Calculated properties

formula, system, functional, Hirshfeld spin population on the C atom not bonded to H, Hirshfeld spin density on the NH2 group
gaseous tBuNH2⁺, "doublet, cation of: tert-butylamine", ωB97X-D3(BJ), 0.07, 0.72